Calculated properties

[r²SCAN] orthorhombic MgH2 (Pmmm): calculated energy band gap = 2.36 eV
[HSE] monoclinic Cs3AsF6 (C2/m): calculated energy band gap = 5.87 eV
[r²SCAN+U] monoclinic AgWF8 (P21/m): calculated energy band gap = 1.20 eV
[r²SCAN] triclinic Li2CoF4 (P-1): calculated energy band gap = 1.82 eV